clean Ge(100)-p(2×2) with buckled dimers, surface Ge atom (bonded to 3 Ge, and to Al of the adsorbate; 0.2 Å below the adsorbate-free surface's top heavy atom) beside intact adsorbed AlEt3, 0.78 nm⁻² coverage; r²SCAN+rVV10 (remark: at best metastable, as a reacted form is lower); minimum bond distance r_min(Ge–Ge) 2.48 Å; longest Ge–Ge bond 2.50 Å; Ge–Al bond length to the adsorbate 2.62 Å